Simulation summary

Formula  Space group  Case  Functional  Result
ordered Mg<sub>0.5</sub>Cd<sub>0.5</sub>S<sub>0.5</sub>Se<sub>0.5</sub>  P3m1  at a pressure of 2 GPa  DFT (PBEsol)  lowest optical phonon frequency at Γ (imaginary shown as negative) 24.79 1/cm; average electronic part of the relative permittivity 5.477; isotropically averaged refractive index n(λ → ∞) 2.340
GaGeIO<sub>6</sub>  P312  -  r2SCAN+rVV10  hole effective mass (harmonic mean over directions) 0.549 m_0